Relaxed structures from a DFT study of interstitial H in amorphous Sn-Zn oxide (Sn:Zn = 1:1)

They can include metastable forms and reference structures, such as a clean host or a free molecule. Learned potentials proposed many of the starting structures, and made any amorphous part.

A periodic cell (HO93Sn31Zn31, charge -1), relaxed in r2SCAN:
156
Lattice="12.3863 0 0 0 12.3863 0 0 0 12.3863" pbc="T T T"
O 3.681 9.963 0.002
Zn 10.299 1.569 0.069
O 6.698 1.179 0.171
Sn 7.971 7.728 0.352
O 1.649 11.334 0.449
Zn 0.176 0.187 0.609
Zn 3.02 1.016 0.613
O 8.456 9.763 0.615
O 1.744 5.007 0.651
O 8.782 5.9 0.66
O 9.048 0.257 0.848
Zn 7.499 4.429 0.921
Zn 1.682 7.125 0.897
O 5.917 8.576 0.855
O 6.066 5.759 1.075
Zn 3.498 4.101 1.221
Sn 0.672 3.322 1.319
O 10.808 8.149 1.349
Sn 10.305 10.165 1.433
O 11.717 1.83 1.604
Sn 4.655 7.198 1.742
O 11.138 4.893 1.776
Sn 2.986 10.413 1.857
O 3.857 12.203 1.924
Sn 7.703 1.314 2.014
O 2.641 2.5 1.975
O 2.939 8.336 1.995
O 6.846 11.544 1.971
O 11.511 11.606 1.978
O 8.141 3.242 2.224
Zn 6.656 9.615 2.341
O 3.784 5.506 2.529
O 7.816 8.043 2.465
O 0.887 6.83 2.676
Zn 9.698 4.113 2.915
Sn 11.268 6.722 2.903
Zn 10.922 0.696 3.124
O 6.024 1.558 3.098
O 0.97 3.968 3.335
O 9.539 10.033 3.307
O 4.834 10.068 3.298
O 1.698 10.544 3.381
Sn 5.254 12.098 3.365
O 8.935 0.734 3.553
Zn 2.084 5.564 3.578
O 9.411 6.003 3.618
O 5.379 7.412 3.62
Zn 1.434 8.594 3.696
Zn 2.824 2.045 3.85
O 10.666 2.694 3.958
Zn 8.33 11.315 4.029
O 11.866 8.386 4.059
Zn 4.896 5.467 4.218
Sn 7.769 7.27 4.269
O 3.759 0.351 4.606
O 4.274 3.27 4.599
Zn 1.06 11.885 4.59
O 6.644 11.691 4.787
O 11.441 11.74 4.827
O 1.055 1.628 4.867
Zn 5.957 2.341 4.903
Sn 12.213 3.531 4.908
O 11.711 5.651 4.869
O 2.86 8.283 4.912
Zn 9.094 2.101 4.971
O 6.677 5.744 5.025
Sn 4.767 8.828 5.031
Sn 10.627 9.572 4.975
O 3.158 5.54 5.266
O 7.601 3.129 5.403
O 9.412 7.914 5.443
O 6.808 8.751 5.379
O 9.163 10.717 5.888
Sn 10.002 5.882 6.069
H 0.31 6.323 6.128
O 10.713 3.806 6.352
Sn 3.661 3.907 6.401
O 4.509 10.386 6.357
Zn 7.29 0.017 6.497
Zn 2.66 7.122 6.462
O 5.707 1.124 6.643
O 1.069 3.581 6.585
O 1.758 11.951 6.562
Sn 3.987 12.366 6.572
O 9.172 1.045 6.704
Sn 7.456 4.729 6.652
Sn 10.627 11.944 6.71
O 11.585 9.987 6.834
O 3.223 1.939 6.938
Zn 7.782 9.571 6.863
Sn 1.262 1.518 7.013
O 0.819 6.464 6.963
O 4.479 7.792 7.021
O 5.586 4.023 7.132
O 11.685 1.229 7.17
O 2.035 8.982 7.7
Sn 10.268 2.6 7.851
O 2.928 4.892 7.923
O 10.463 6.535 7.928
Zn 1.021 10.621 7.871
O 7.424 11.258 8.001
O 8.446 3.605 8.127
Zn 5.898 2.326 8.165
O 7.369 6.205 8.175
Sn 3.958 9.53 8.19
Sn 0.922 4.787 8.314
Zn 5.598 6.946 8.433
Zn 10.388 9.507 8.439
O 8.587 8.784 8.539
O 3.811 11.656 8.478
Zn 0.689 7.875 8.614
O 10.378 11.504 8.657
O 11.826 3.433 8.941
O 1.456 1.276 9.047
Zn 8.564 0.172 9.162
Sn 8.976 6.867 9.246
O 5.646 8.862 9.193
O 4.451 2.455 9.455
O 9.67 1.797 9.571
O 1.04 6.29 9.581
O 11.61 8.62 9.586
Zn 7.339 10.085 9.6
Zn 3.27 0.777 9.67
Zn 3.603 4.188 9.656
O 4.838 5.673 9.686
O 6.989 1.814 9.779
O 0.883 10.936 9.833
O 1.724 3.84 10.068
O 3.3 9.115 10.087
Sn 8.392 3.295 10.195
O 9.36 5.124 10.294
Zn 11.352 11.441 10.37
Sn 0.427 2.303 10.497
O 8.58 11.399 10.655
O 6.714 7.285 11.145
O 9.36 7.811 11.093
O 11.621 0.775 11.238
Sn 5.491 2.175 11.227
O 6.208 10.453 11.222
Zn 1.016 5.344 11.257
Sn 5.014 8.831 11.306
Sn 1.944 10.056 11.27
O 4.092 0.753 11.428
O 6.836 3.981 11.356
Sn 5.489 5.607 11.512
Sn 11.362 8.251 11.545
O 11.979 3.692 11.847
O 11.725 6.326 11.787
O 4.395 3.825 11.946
O 11.111 10.215 11.931
O 1.002 8.432 11.996
O 9.299 3.176 12.058
O 4.059 7.031 12.12
O 1.424 1.89 12.229
Sn 10.359 4.955 12.161
Sn 7.511 11.547 12.292

A periodic cell (HO93Sn31Zn31, charge -1), relaxed in HSE06:
156
Lattice="12.3863 0 0 0 12.3863 0 0 0 12.3863" pbc="T T T"
O 3.672 9.957 0.018
Zn 10.297 1.585 0.054
O 6.669 1.181 0.177
Sn 7.965 7.739 0.348
O 1.639 11.307 0.46
Zn 0.173 0.181 0.601
Zn 3.035 1.021 0.616
O 8.774 5.92 0.638
O 8.469 9.757 0.617
O 1.726 4.998 0.658
O 9.016 0.3 0.835
Zn 7.495 4.449 0.907
Zn 1.658 7.134 0.921
O 5.912 8.57 0.862
O 6.047 5.761 1.072
Zn 3.492 4.11 1.209
Sn 0.68 3.31 1.314
O 10.828 8.139 1.358
Sn 10.314 10.128 1.436
O 11.721 1.838 1.596
Sn 4.649 7.203 1.74
O 11.119 4.923 1.767
Sn 2.975 10.412 1.864
O 11.467 11.611 1.946
O 3.85 12.19 1.937
Sn 7.69 1.334 2.002
O 2.632 2.507 1.974
O 2.938 8.34 1.994
O 6.846 11.536 1.965
O 8.136 3.25 2.202
Zn 6.636 9.607 2.347
O 3.783 5.514 2.522
O 7.804 8.036 2.468
O 0.88 6.827 2.701
Zn 9.693 4.126 2.908
Sn 11.267 6.723 2.911
Zn 10.9 0.705 3.097
O 6.026 1.541 3.095
O 0.944 3.962 3.331
O 9.548 10.028 3.306
O 4.828 10.072 3.312
O 1.692 10.541 3.379
Sn 5.259 12.089 3.362
O 8.924 0.759 3.535
Zn 2.088 5.538 3.572
O 9.422 6.027 3.614
O 5.355 7.425 3.617
Zn 1.431 8.594 3.715
Zn 2.824 2.039 3.855
O 10.662 2.712 3.958
Zn 8.353 11.34 4.017
O 11.85 8.386 4.063
Zn 4.902 5.497 4.219
Sn 7.789 7.279 4.272
O 3.776 0.341 4.609
O 4.274 3.256 4.606
Zn 1.044 11.874 4.606
O 6.652 11.688 4.769
O 11.429 11.733 4.831
O 1.049 1.631 4.873
Zn 5.962 2.33 4.901
Sn 12.204 3.53 4.911
O 11.699 5.643 4.889
O 2.869 8.288 4.925
Zn 9.1 2.104 4.981
O 6.7 5.759 5.016
Sn 4.768 8.835 5.036
Sn 10.619 9.571 4.976
O 3.176 5.52 5.272
O 7.6 3.135 5.399
O 9.409 7.916 5.446
O 6.802 8.741 5.374
O 9.167 10.718 5.883
Sn 10.002 5.877 6.075
H 0.323 6.289 6.136
O 10.709 3.787 6.353
Sn 3.688 3.893 6.4
O 4.505 10.384 6.364
Zn 2.677 7.11 6.457
Zn 7.272 12.374 6.496
O 1.045 3.567 6.588
Sn 7.474 4.732 6.639
O 1.757 11.96 6.567
Sn 3.981 12.362 6.568
O 9.186 1.039 6.706
O 5.7 1.109 6.651
Sn 10.626 11.938 6.709
O 11.572 9.989 6.819
O 3.215 1.934 6.923
Zn 7.796 9.555 6.861
Sn 1.258 1.52 7.011
O 0.838 6.432 6.961
O 4.483 7.804 7.033
O 5.603 4.025 7.117
O 11.689 1.21 7.179
O 2.042 8.985 7.728
Sn 10.278 2.591 7.851
O 2.93 4.844 7.917
O 10.455 6.547 7.918
Zn 1.047 10.631 7.894
O 7.445 11.25 8.003
O 8.462 3.612 8.12
Zn 5.909 2.329 8.161
O 7.379 6.202 8.172
Sn 3.961 9.529 8.196
Sn 0.937 4.758 8.313
Zn 5.61 6.954 8.448
Zn 10.393 9.498 8.43
O 8.591 8.773 8.542
O 3.804 11.653 8.463
Zn 0.689 7.847 8.609
O 10.395 11.496 8.656
O 11.84 3.418 8.938
O 1.458 1.29 9.043
Zn 8.6 0.159 9.165
Sn 8.98 6.864 9.236
O 5.636 8.874 9.206
O 4.465 2.46 9.452
O 9.661 1.813 9.563
O 1.025 6.257 9.567
O 11.623 8.626 9.582
Zn 7.33 10.094 9.608
Zn 3.282 0.787 9.659
Zn 3.611 4.188 9.664
O 4.834 5.686 9.7
O 6.992 1.851 9.79
O 0.906 10.932 9.859
O 1.727 3.831 10.073
O 3.316 9.145 10.101
Sn 8.395 3.317 10.182
O 9.361 5.135 10.287
Zn 11.383 11.435 10.373
Sn 0.434 2.304 10.5
O 8.55 11.408 10.668
O 9.358 7.805 11.082
O 11.624 0.785 11.227
Sn 5.5 2.192 11.221
O 6.705 7.301 11.163
O 6.842 4.005 11.343
Zn 0.989 5.325 11.255
Sn 5.011 8.84 11.321
Sn 1.945 10.037 11.288
O 6.21 10.445 11.254
O 4.094 0.79 11.424
Sn 5.493 5.622 11.514
Sn 11.355 8.245 11.526
O 11.709 6.329 11.773
O 11.978 3.693 11.851
O 4.416 3.834 11.944
O 11.103 10.191 11.932
O 9.306 3.199 12.034
O 0.993 8.419 11.986
O 4.072 7.045 12.12
O 1.416 1.883 12.233
Sn 10.354 4.965 12.16
Sn 7.506 11.553 12.308

A periodic cell (O93Sn31Zn31), relaxed in r2SCAN:
155
Lattice="12.3863 0 0 0 12.3863 0 0 0 12.3863" pbc="T T T"
Zn 10.29 1.562 0.084
O 6.691 1.168 0.175
Sn 7.977 7.711 0.386
O 1.68 11.359 0.432
Zn 0.169 0.176 0.595
Zn 3.02 0.956 0.588
O 1.758 4.968 0.638
O 8.789 5.889 0.695
O 8.453 9.759 0.652
Zn 1.78 7.143 0.82
O 9.05 0.244 0.864
Zn 7.512 4.409 0.945
O 5.961 8.535 0.854
O 6.072 5.731 1.076
Zn 3.512 4.08 1.224
Sn 0.699 3.284 1.277
O 10.807 8.159 1.336
Sn 10.305 10.175 1.435
O 11.713 1.828 1.604
O 11.143 4.875 1.753
Sn 4.699 7.167 1.774
Sn 3.012 10.399 1.843
O 2.691 2.438 1.921
O 3.913 12.162 1.917
Sn 7.702 1.303 2.023
O 3.003 8.335 1.988
O 6.864 11.532 1.989
O 11.517 11.606 1.989
O 8.175 3.225 2.249
Zn 6.691 9.589 2.373
O 3.764 5.494 2.515
O 7.805 8.002 2.529
O 0.914 6.877 2.556
Sn 11.307 6.719 2.816
Zn 9.717 4.141 2.95
Zn 10.925 0.712 3.12
O 6.038 1.543 3.135
O 1.045 3.883 3.276
O 4.897 10.019 3.331
O 9.576 9.986 3.337
O 1.702 10.543 3.345
Sn 5.282 12.064 3.382
Zn 2.021 5.58 3.527
O 8.944 0.72 3.561
O 9.488 6.025 3.619
O 5.36 7.303 3.692
Zn 1.468 8.581 3.654
Zn 2.837 2.056 3.804
O 10.654 2.691 4.027
Zn 8.362 11.285 4.049
O 11.916 8.344 4.101
Zn 4.843 5.447 4.247
Sn 7.986 7.258 4.353
O 3.769 0.358 4.591
O 4.272 3.352 4.596
O 11.915 5.609 4.596
Zn 1.098 11.898 4.552
O 1.08 1.62 4.839
O 6.678 11.676 4.804
O 11.468 11.74 4.843
Zn 9.013 2.11 4.937
Zn 5.91 2.339 4.922
Sn 12.252 3.535 4.854
O 2.861 8.328 4.913
Sn 10.739 9.631 4.98
O 6.862 5.786 5.146
Sn 4.809 8.768 5.055
O 3.044 5.579 5.258
O 7.559 3.173 5.446
O 6.92 8.723 5.381
O 9.675 7.821 5.583
O 9.213 10.697 5.901
O 10.723 4.136 6.33
Sn 10.971 6.28 6.256
Sn 3.5 3.928 6.376
Zn 2.491 7.171 6.423
O 4.548 10.371 6.356
Zn 7.282 0.045 6.5
O 1.745 11.947 6.545
O 5.675 1.115 6.622
O 1.087 3.601 6.551
Sn 3.959 12.342 6.554
O 9.143 1.099 6.683
Sn 10.612 12.011 6.71
Sn 7.262 4.676 6.757
O 3.2 1.943 6.925
Zn 7.776 9.618 6.884
O 11.611 10.014 6.868
O 11.633 1.374 7.039
Sn 1.24 1.519 6.988
O 4.459 7.776 6.987
O 0.478 6.49 7.059
O 5.431 3.988 7.157
O 2.033 8.934 7.675
Sn 10.255 2.774 7.76
Zn 1.002 10.586 7.838
O 2.877 4.987 7.908
O 7.445 11.29 8.001
O 8.429 3.707 8.093
O 7.315 6.238 8.082
O 10.276 6.434 8.069
Zn 5.771 2.261 8.17
Sn 3.955 9.515 8.173
Sn 0.895 4.857 8.342
Zn 5.516 6.932 8.412
Zn 10.366 9.54 8.459
O 3.786 11.646 8.461
O 8.56 8.809 8.572
Zn 0.729 7.884 8.706
O 10.394 11.553 8.65
O 11.804 3.502 8.903
O 1.392 1.255 9.015
Zn 8.6 0.223 9.161
O 5.637 8.84 9.189
Sn 8.807 6.898 9.332
O 9.669 1.888 9.466
O 4.383 2.438 9.476
Zn 3.573 4.2 9.631
O 11.6 8.638 9.583
Zn 7.329 10.129 9.603
Zn 3.215 0.756 9.669
O 6.961 1.845 9.745
O 4.863 5.63 9.675
O 1.143 6.32 9.661
O 0.898 10.93 9.807
O 1.701 3.824 10.033
O 3.293 9.107 10.068
Sn 8.371 3.298 10.195
O 9.254 5.147 10.335
Zn 11.384 11.438 10.364
Sn 0.392 2.306 10.468
O 8.561 11.45 10.653
O 6.771 7.222 11.112
O 9.346 7.837 11.129
O 11.586 0.784 11.219
Sn 5.467 2.158 11.23
O 6.226 10.418 11.233
Zn 1.012 5.329 11.281
Sn 5.015 8.81 11.296
Sn 1.956 10.068 11.255
O 4.093 0.704 11.405
O 6.827 3.948 11.386
Sn 5.495 5.578 11.513
Sn 11.361 8.255 11.542
O 11.972 3.688 11.821
O 11.699 6.322 11.757
O 4.381 3.814 11.933
O 11.111 10.225 11.931
O 9.298 3.161 12.044
O 1.005 8.451 11.981
O 4.082 7.023 12.122
O 1.41 1.863 12.193
Sn 10.347 4.945 12.159
Sn 7.508 11.539 12.306
O 3.692 9.949 12.369
